Simulation summary

According to rev-vdW-DF2, HCOOH on Ru(10-15) with 5.9 preadsorbed C2H5 per nm² (slab cell with a surface area of 1.35 nm²) (remark: this method missed its lab check on clean surfaces; the layer rearranges into a higher form than its reference, and a lower one may exist; an adsorbed state may be short-lived; the layer has a lower arrangement that the search missed; the search may have missed a lower arrangement of the layer) has a shift in adsorption energy vs. the clean surface (positive if weaker) of 0.83 eV.